First-principles data

Calculations on the band of the bend of OH bonded to Si (the higher in wavenumber of 2 such; one mode per cell) at the reacting site before the step In-O-H* + HfCl4 → In-O-HfCl3* + HCl (earlier: InMe3 binds at O-H and loses Me as CH4, then H2O replaces the grafted group's Me with OH, releasing CH4 (twice)) on α-cristobalite SiO2(101) with 4.9 single silanols per nm² (1.6 nm² cell) with PBEsol (remark: not checked against measurements; rough, from few k-points) yield an infrared intensity (per cell, summed over both in-plane directions) of 20 km/mol.